formula, symmetry, case, theory, integrated spin magnetization in the atom's Voronoi volume [electrons], d-orbital spin population in the atom's PAW sphere [electrons]
monoclinic HfO2, P21/c, "Sc on Hf's site next to interstitial Cu, charge +1, spin 1/2, about C1 symmetry, nucleus: Hf with 7 O at 2.04 to 2.27 Å, 3.76 Å from the atom with the most spin", HSE06, 0.003, 0.002